First-principles data

## CrRuIrGa in F-43m, (110) surface, 6.3 Å film
DFT-PBEsol results
remark: not the ground state
density of states N(E) averaged over approximately EF ± 0.2 eV: 1.202 states/eV per atom
spin polarization ratio near the Fermi energy: 36.19 %
largest local magnetic moment (spin contribution): 2.237 μ_B